Within r2SCAN, rhombohedral BaBiO₃ ((11-20) biaxial strain, ε = +1.5%) (remark: doubtful: two programs disagree under PBEsol) is found to have a d_min(Ba–first shell) of 2.728 Å.
Within r2SCAN, palmierite-type Ba₃Nb₂O₈ ((10-10) biaxial strain, ε = -1%) (remark: doubtful: two programs disagree under PBEsol) is found to have a d_min(Ba–first shell) of 2.545 Å.
barium copper silver oxide (Ba₂Cu₃AgO₄) in C2/m was studied in HSE06, where its d_min(Ba–first shell) equals 2.571 Å and its longest center-to-vertex distance in the Ba coordination polyhedron equals 3.053 Å.